First-principles data

* MgSnI4 (P-3m1), vacancy: Sn: r2SCAN, with the LDA for the positron, unrelaxed positron lifetime τ(V_Sn) 310 ps